Simulation summary

fcc gold, (111) face, 7.1 Å film
functional: DFT (PBEsol)
surface energy: 1.0 J/m²
experiment: Au (Fm-3m): mean surface energy = 1.39 J/m² (at the melting point)

NiAs-type nickel bismuthide (P6_3/mmc, hexagonal), (11-20) face, 6.2 Å film
functional: DFT (PBE)
surface energy: 1.0 J/m²

SmOCl (P4/nmm), (100) surface, 3.9 Å film
functional: DFT (PBEsol)
surface energy: 0.4 J/m²

ordered Ta0.5Nb0.5Se4 (P422, tetragonal), (100) face, 5.9 Å film
functional: r2SCAN meta-GGA
remark: doubtful: it includes the strain energy of another functional's geometry
surface energy: 0.1 J/m²

WSiC2 (R3m, rhombohedral), (11-20) face, 7.8 Å film
functional: DFT (PBEsol)
remark: doubtful: it includes the strain energy of another functional's geometry
surface energy: 2.3 J/m²

BaCr2As2 (I4/mmm), (101) surface, 7.8 Å film
functional: DFT (PBE)
remark: not the ground state
surface energy: 0.9 J/m²

WMoC (P3m1), (11-20) surface, 7.6 Å film
functional: PET-OMAD-S (machine-learned potential)
surface energy: 3.4 J/m²

SnO2 (P42/nmc), (100) surface, 14.4 Å film
functional: DFT (PBE)
surface energy: 0.8 J/m²

wurtzite mercury telluride, (10-10) face, 12.0 Å film
functional: DFT (PBEsol)
surface energy: 0.2 J/m²

RuNiAl2 (P4/mmm, tetragonal), (110) face, 6.3 Å film
functional: SevenNet-0 (machine-learned potential)
surface energy: 1.7 J/m²

FeTeS (Pmn2_1, orthorhombic), (100) face, 5.4 Å film
functional: optB86b-vdW
remark: doubtful: it includes the strain energy of another functional's geometry
surface energy: 1.3 J/m²

ScInN2 (R-3m), (10-10) surface, 5.6 Å film
functional: DFT (PBEsol)
surface energy: 2.6 J/m²

Si2CN4 (Aea2), (100) surface, 11.0 Å film
functional: DFT (PBEsol)
surface energy: 1.3 J/m²

ThCr2Si2-type BaRu2As2, (101) face, 11.8 Å film
functional: r2SCAN meta-GGA
remark: doubtful: it includes the strain energy of another functional's geometry
surface energy: 1.3 J/m²

WMoN2 (P-6m2), (11-20) surface, 4.3 Å film
functional: DFT (PBE)
remark: doubtful: it includes the strain energy of another functional's geometry
surface energy: 2.0 J/m²

HfVO4 (Cmmm, orthorhombic), (100) face, 6.5 Å film
functional: DFT-LDA
remark: doubtful: it includes the strain energy of another functional's geometry
surface energy: 0.9 J/m²